HSE06 hybrid DFT run on Fe on Ga's site with added H near the interface of SiO2 on the polar faces of GaN, 3.2 Å into the GaN from interface 1, the Ga face, (0001), of GaN against SiO2 (remark: one site in one model; its depth differs with its charge) finished: net spin magnetic moment in charge state 0 = 4 Bohr magnetons, highest Hirshfeld atomic spin density, on Fe, q = 0 = 3.54 Bohr magnetons
HSE06 hybrid DFT run on near-interface O interstitial in the m-HfO2(001)/a-SiO2 stack, 5.4 Å into the amorphous SiO2 from interface 2, bonded to 2 Si at charge 0, bonded to 2 Si at charge -2 (remark: one site in one model; the defect moves or rebonds away from this site) finished: net spin magnetic moment in charge state 0 = 0.00 Bohr magnetons, length of the shortest bond formed by the O atom, with Si, charge state 0 = 1.606 angstrom, intrinsic atomic orbital (IAO) partial charge of O in charge state 0 = -0.92 e
HSE06 hybrid DFT run on Si vacancy decorated with 3 H atoms near the interface of Si3N4 on Si(001), 3.8 Å into the Si from interface 1 (remark: one site in one model) finished: net spin magnetic moment in charge state +1 = 0.00 Bohr magnetons
HSE06 hybrid DFT run on Si vacancy near the SiO2/4H-SiC(11-20) interface, 0.7 Å into the 4H-SiC from interface 1, at a site bonded to 3 C + 1 O (remark: one site in one model) finished: net spin magnetic moment in charge state -3 = 1 Bohr magnetons, shortest interatomic distance across the vacant site, O-C, for charge state q = -3 = 2.58 angstrom, highest Hirshfeld atomic spin density, on C, q = -3 = 0.59 Bohr magnetons